At the rev-vdW-DF2 level, solid Hf(C14H18Si2)(NEt2)2 (C14H18Si2 has SMILES C[Si]1(C)c2ccc[c-]2[Si](C)(C)c2ccc[c-]21) (hypothetical molecular crystal, P21/c, primitive cell containing 4 f.u., structure prototype: the Zr analog) shows a mean Hf-N bond length of 2.099 Å, a mean Hf-C bond length of 2.565 Å, a shortest C···H contact between neighbouring molecules of 2.66 Å, a shortest H···H contact between neighboring molecules of 2.11 Å and a shortest Si···H contact between neighbouring molecules of 3.19 Å.